According to PBE, tetragonal MgNi2O4 (I41/a) has a formation enthalpy of -1.34 eV/atom.